Computed values

HfZrO4 in I41md, Sc substituting for Hf, 1 in 4 by SCAN+rVV10 => net spin moment of the cell 1 μB
ordered GaP0.75As0.25 in R3m, No. 160, neutral vacancy on the Ga sublattice (site 5 of 8), periodic cell with 48 atoms by r2SCAN+rVV10 (remark: doubtful) => net spin moment of the cell 0.976 μB
TaVO5 (tantalum vanadium oxide) in Pnma, No. 62, Pd incorporated on the vanadium sublattice, 1/4 substitution by PBEsol+U (remark: doubtful: the moment doesn't fit the electron count, so bands are partly filled on this k-mesh) => net spin moment of the cell 1.5 μB, largest spin moment on one atom 0.474 μB
Ca2CdO3 (calcium cadmium oxide) in P-3m1, No. 164, Cl incorporated on the O sublattice (next to 3 Ca and 3 Cd), 1/12 substitution by r²SCAN (remark: doubtful: the moment doesn't fit the electron count, so bands are partly filled on this k-mesh) => net spin moment of the cell 0.555 μB, largest spin moment on one atom 0.067 μB
Cs2NaIrCl6 (cesium sodium iridium chloride) in P-3m1, No. 164, Se incorporated on the Cl sublattice, 1/18 substitution by r²SCAN => net spin moment of the cell 1 μB, largest spin moment on one atom 0.398 μB
CuAsO4 in C2/c, neutral Cu vacancy, 36-atom cell by r²SCAN => net spin moment of the cell 3 μB, largest spin moment on one atom 0.627 μB
intermetallic MnFe2Ni in P4mm, No. 99, Cu incorporated on the Ni sublattice, 1/9 substitution by r²SCAN (remark: doubtful) => net spin moment of the cell 80.09 μB
Sc6GaN7 (scandium gallium nitride) in I4/mmm, No. 139, C incorporated on the N sublattice (site 1 of 4), 14.3% C substitution by PBEsol (remark: doubtful) => net spin moment of the cell 0.133 μB, largest spin moment on one atom 0.070 μB
Cs3Li3Fe3AsS5 in P1, middle pair by PBEsol0 => net spin moment of the cell 26 μB, largest spin moment on one atom 3.635 μB
Bi2O2Se in I4/mmm, No. 139, Be incorporated on the Bi sublattice, 1/10 substitution by r²SCAN (remark: doubtful: the moment doesn't fit the electron count, so bands are partly filled on this k-mesh) => net spin moment of the cell 0.750 μB, largest spin moment on one atom 0.139 μB
TiBaAs2O8 in P-3, No. 147, Cl incorporated on the O sublattice (4-fold site), 1/24 substitution by PBEsol => net spin moment of the cell 1 μB, largest spin moment on one atom 0.234 μB
La2ZnPtO6 (lanthanum zinc platinum oxide) in C2/m, No. 12, Ga incorporated on the Zn sublattice, 1/4 substitution by PBEsol (remark: doubtful: the moment doesn't fit the electron count, so bands are partly filled on this k-mesh) => net spin moment of the cell 0.549 μB, largest spin moment on one atom 0.125 μB
PbCuK2N6O12 in Fmmm, No. 69, neutral vacancy on the O sublattice, periodic cell with 44 atoms by r²SCAN => net spin moment of the cell 0.000 μB
stannite Cu2ZnSiTe4 in I-42m, As substituting for Zn, 1 in 4 by r²SCAN (remark: doubtful) => net spin moment of the cell 0.111 μB, largest spin moment on one atom 0.040 μB
WSSe in P-6m2, No. 187, Fe incorporated on the W sublattice (next to 6 S), 1/8 substitution by r²SCAN => net spin moment of the cell 2.064 μB, largest spin moment on one atom 2.569 μB
H4FeO2Br2 in C2/m, No. 12, neutral vacancy on the O sublattice, periodic cell with 36 atoms by PBEsol+U => net spin moment of the cell 16 μB, largest spin moment on one atom 3.738 μB
Co8N (cobalt nitride) in Fm-3m, No. 225, O incorporated on the N sublattice, 1/4 substitution by HSE06 => net spin moment of the cell 58.25 μB, largest spin moment on one atom 2.098 μB
trigonal GeSb4Te7, Ta incorporated on the Sb sublattice (site 2 of 2), 1/12 substitution by r2SCAN50 => net spin moment of the cell 2 μB, largest spin moment on one atom 1.557 μB
Ba3NiO4 (barium nickel oxide) in R-3c, No. 167, Rb incorporated on the Ba sublattice, 1/12 substitution by LDA+U => net spin moment of the cell 9 μB, largest spin moment on one atom 1.554 μB
Mg2ZnSn5O8 (magnesium zinc tin oxide) in Pmm2, No. 25, In incorporated on the Mg sublattice (site 2 of 2), 1/4 substitution by HSE06 (remark: doubtful) => net spin moment of the cell 0.250 μB, largest spin moment on one atom 0.025 μB
Fe2O3 in R-3c, Sb substituting for Fe, 1 in 16 by HISS => net spin moment of the cell 73 μB, largest spin moment on one atom 4.235 μB
intermetallic MgMnPd6 in I4mm, No. 107, neutral vacancy on the Mg sublattice, periodic cell with 32 atoms by MS0 (remark: doubtful) => net spin moment of the cell 23.7 μB
CaNi4O8 in R-3m, Fe substituting for Ni (site 1 of 2), 1 in 8 by HSE06 => net spin moment of the cell 2 μB, largest spin moment on one atom 1.701 μB
Zn3GaAlN4 (zinc gallium aluminum nitride) in Cc, No. 9, neutral antisite Zn on the Ga sublattice, periodic cell with 36 atoms by r²SCAN => net spin moment of the cell 1 μB, largest spin moment on one atom 0.310 μB